According to r2SCAN+rVV10, Pb2SnS3 in Imm2 has a ΔH_f of -0.59 eV per atom.
According to r²SCAN, MgIrAl in P-62m has a C11 of 180 GPa, a C12 of 107 GPa, a C13 of 107 GPa, a C33 of 174 GPa and a C44 of 54.0 GPa.
According to r²SCAN, the calcium rhodium gallium germanide Ca₂Rh₃GaGe₄ in P4̄m2 has a CIELAB lightness L* of 76, a CIELAB a* of 3, a b* value of 3 and a C* (CIELAB color) of 4.
At the r²SCAN level, the rubidium magnesium plutonium oxide Rb₄MgPu₃O₁₂ in Im3̄m shows a Pu local moment of 2.02 μ_B.
At the r²SCAN level, the Re-Fe compound Re₃Fe₂ in P4₁32 shows a compression modulus of 288 GPa.
At the r2SCAN+rVV10 shifted to the HSE06 gap level, CsHgAsSe3 in P21/c shows a computed absorption onset energy minus bandgap of 0.12 eV, an optical absorption edge at 10 μm⁻¹ (direct transitions only) of 2.76 eV, a direct-transition absorption coefficient α(589 nm) of 0.00 per μm and a limiting efficiency of a 0.5-micrometre-thick solar cell based on the direct absorption spectrum of 14.1 %.
According to r²SCAN, Ag₅SiS₄ in Pmmn has an intraband plasma frequency of 2.08 eV, an rms Fermi velocity ⟨v_F²⟩^(1/2) of 3.92 ×10⁵ m/s, a ρ_0 × λ of 46.4 ×10⁻¹⁶ Ω m², a min. plasma freq. of 1.13 eV, a maximum plasma frequency of 2.92 eV and a resistivity–mean free path product along the best axis of 25.0 ×10⁻¹⁶ Ω m².
At the r²SCAN level, the scandium iridium arsenide ScIrAs in P6̄2m (remark: metallic, and in good metals electrons carry most of the heat) shows a ratio of bulk to shear moduli (K/G) of 2.29, a longitudinal speed of sound of 5.14 km/s, a transverse acoustic velocity of 2.70 km/s, an average sound velocity of 3.02 km/s, a Θ_D of 354 K and a minimum lattice thermal conductivity of 0.91 W/(m·K).
According to r2SCAN+rVV10, RbMgPuSe3 in Cmcm has a mean atomic volume of 30.4 Å3/atom.
According to r²SCAN, K₂B₄O₅(OH)₄·H₂O in P1̄ has a C11 of 59.9 GPa, a C12 of 22.9 GPa, a C13 of 24.7 GPa, a C22 of 56.0 GPa, a C23 of 19.4 GPa and a C33 of 56.2 GPa.
At the r²SCAN level, the 193Ir Mössbauer spectrum of La₂Ir₄Ge₃Sb in P4̄m2 shows a ⟨δ⟩ relative to Ir metal of -0.05 mm/s.
At the r²SCAN level, Ti₈C₃Sb₂N₃ in P3̄m1 shows an ε_2^inter(3 eV) of 12 and an ε_2^inter(5 eV) of 8.9.
At the r²SCAN level, the Sr-Ni-Au-In compound Sr₂NiAuIn₄ in Amm2 shows a computed E_gap with SO coupling of 0.00 eV.
According to r²SCAN, the Cu-Ag-Au compound Cu₂Ag₅Au₄ in P2/m has a CIELAB lightness L* of 86, a CIELAB a* of 3, a b* value of 9 and a C* (CIELAB color) of 10.
According to r2SCAN+rVV10, RbSnPS4 in P21/m has a calculated density of 3.37 g/cm³.
At the r²SCAN level, SnGeF₆ in Fm3̄m shows a tin 5s occupation number per atom of 1.9, a centre of gravity of the occupied Sn 5s states with respect to the top of the valence band of -2.56 eV, a tin 5p occupation number per atom of 0.6, a centre of gravity of the occupied Sn 5p states with respect to the top of the valence band of -4.95 eV, a germanium 4s occupation number per atom of 0.5 and a centre of gravity of the occupied Ge 4s states with respect to the top of the valence band of -8.87 eV.